{"compound": "gaseous RhCp(CO)(thf)⁺", "system": "doublet, cation of: carbonyl(cyclopentadienyl)(tetrahydrofuran)rhodium", "method": "ωB97X-D3(BJ)", "q_Hirshfeld(Rh) [e]": 0.38, "Cp ligand charge (Hirshfeld) [e]": 0.24, "total Hirshfeld charge of the carbon monoxide ligand [e]": 0.07, "Hirshfeld fragment charge, THF [e]": 0.31, "spin population (Hirshfeld) of the rhodium atom": 0.63, "total Hirshfeld spin population of the C5H5 fragment": 0.28}
{"compound": "Si vacancy near the SiO₂/4H-SiC(11̄00) interface", "system": "site coordinated to 4 C in the 4H-SiC layer, at a distance of 3.7 Å from interface 1", "method": "HSE06", "remark": "one site in one model; this method missed its lab check", "isotropic hyperfine constant a_iso for C1̄3 on the atom carrying the most spin, charge state -1 [MHz]": 35.9}
{"compound": "glassy Na₂Si₂O₅", "system": "one triplet O2 molecule", "method": "transition-state theory on r2SCAN on r2SCAN+rVV10 geometries", "remark": "not checked against measurements; a learned potential made the glass; the search can miss sites where the gas takes an electron or reacts; uncertain by an order of magnitude or more; a real film may be far more permeable; in some cells a lower path may be missing, or one of the path's saddles is unconfirmed, so the barrier may be too low", "base-10 logarithm of the dilute-gas permeability P in mol/(m s Pa) at 25 °C, median across 5 cells": -41.1, "base-10 logarithm of the dilute-gas permeability P in mol/(m s Pa) at 200 °C, median across 5 cells": -31.7, "base-10 logarithm of the dilute-gas permeability P in mol/(m s Pa) at 400 °C, median across 5 cells": -26.8}
{"compound": "pristine AlN (101̄0) facet", "system": "surface Al atom (bonded to 3 N, and to Cl of the adsorbate; 0.1 Å above the adsorbate-free surface's top heavy atom; one of 5 alike) beside reacted TaCl5 (split into Cl4Ta (on Al and N) and Cl (on Al)), adsorbed at an areal density of 1.08/nm²", "method": "r2SCAN+rVV10", "remark": "other products may be lower", "min. Al-N bond distance [Å]": 1.85, "max. Al-N bond distance [Å]": 1.90, "bond length between surface Al and adsorbate Cl [Å]": 2.19}
{"compound": "2H-MoTe2 (P63/mmc) with V on 3.12% of the Mo sites (4.1×10²⁰ cm⁻³)", "system": "bulk layered crystal, periodic array of neutral dopants, at the undoped r2SCAN+rVV10 lattice, no spin-orbit coupling", "method": "r2SCAN on r2SCAN+rVV10 geometries", "remark": "the same calculation in HSE06 missed its lab check; the mass is rough, as the band is strongly mixed; the sampled k-points may miss some valleys", "hole optical mass [m_e]": 1.37, "unscreened plasma energy ħω_p [eV]": 0.639}
{"compound": "second intermediate in the cleavage of the Ge–Si bond of the SiGe cluster model GeH(OH)₂-SiH₃ by NH₂O⁻ in aqueous solution", "system": "3 further explicit waters, etchant at 1 mol/L, associative path; at this point: with the bond broken and a new group on the center", "method": "ωB97M-V/SMD//B3LYP-D4", "intrinsic atomic orbital (IAO) charge on the Ge center [e]": 1.49, "q_IAO(leaving Si) [e]": -0.28}
{"compound": "wurtzite GaN", "space_group": "P63mc", "system": "Os on Ga's site, charge +2, spin 1/2, about Cs symmetry, nucleus: N with 1 Os at 1.96 Å and 3 Ga at 2.01 to 2.03 Å, 1.96 Å from the atom with the most spin", "method": "HSE06", "¹⁴N isotropic hyperfine coupling constant [MHz]": 0.19, "¹⁴N dipolar HFCC A_dip (A∥ = A_iso + 2A_dip) [MHz]": 3.64, "¹⁴N NQCC [MHz]": 1.69, "asymmetry parameter η": 0.76, "atomic spin population (Voronoi partitioning) [electrons]": 0.055, "spin-up minus spin-down s occupation in the atom's PAW sphere [electrons]": 0.001}
{"compound": "clean β-Si₃N₄(0001) surface", "system": "C atom (bonded to H and 2 C; C-C 1.36 to 1.48 Å; one of 4 alike) of adsorbed MgCp2 (with a ligand detached from its metal), adsorbed at an areal density of 0.67/nm²", "method": "r2SCAN+rVV10", "remark": "the surface is metastable, as it has a lower form; partly dissociated, with a bond stretched by over 18%; at best metastable, as a reacted form is lower", "d_C-H [Å]": 1.08, "height z (z = 0 at the top heavy atom of the adsorbate-free surface) [Å]": 2.4}
{"compound": "IrAl₃", "space_group": "P6₃/mmc", "system": "Na₃As prototype, fully relaxed shear in the (112̄0)[11̄00] slip system", "method": "PBEsol", "shear stress (true) at 17.5% applied shear strain [GPa]": 6.36, "shear stress (true) at 18.4% applied shear strain [GPa]": 6.17, "shear stress (true) at 19.2% applied shear strain [GPa]": 2.42, "shear stress (true) at 21% applied shear strain [GPa]": 1.01}
{"compound": "Si(111) with a single hydrogen atom chemisorbed on each first-layer silicon atom", "system": "etch step (*Si)2SiI2 → the surface without it + SiI2(g) (SiI2 leaving; once the site has reacted with 1 HI), 1.15 nm² slab model", "method": "rev-vdW-DF2//r2SCAN+rVV10", "remark": "r2SCAN+rVV10 missed its lab check on desorption", "rxn energy (to sep. products) [eV]": 2.61}
{"compound": "CH₃CHOH adsorbed on Rh(111) already carrying 3.0 PF₃ adsorbates per square nanometre", "system": "lateral cell area: 1.01 nm²", "method": "r2SCAN+rVV10//rev-vdW-DF2", "remark": "the same calculation in rev-vdW-DF2 missed its lab check on clean surfaces; the slab's lower magnetic state isn't used", "formation energy relative to CH₄(g), H₂O(g) and H₂(g) [eV]": 1.14, "change in E_ads with respect to the pristine surface (positive = less strongly bound) [eV]": -0.16}
{"compound": "As replacing Ga near the interface between a HfO₂ overlayer and GaAs(110)", "system": "depth 1.1 Å into GaAs from interface 2 (bottom GaAs(110)/HfO₂ interface), bonded to 3 As and 1 O", "method": "HISS", "remark": "one site in one model; a metastable level in HSE06; includes a wider rearrangement of the stack; not converged with the cell's size; the same calculation in HSE06 missed its lab check", "thermodynamic charge-state transition energy (0/-1) from the valence band top of GaAs [eV]": 1.47}